Calculated properties

1. Ag6AsPS8 (space group Pm), -2.4% uniaxial strain along [100]: HSE06 lattice constant a 6.468 Å, lattice constant b 7.876 Å, lattice constant c 7.010 Å, density 4.694 g/cm³, mean distance to the nearest neighbour 2.276 Å, shortest distance from S to its first shell of neighbours 2.046 Å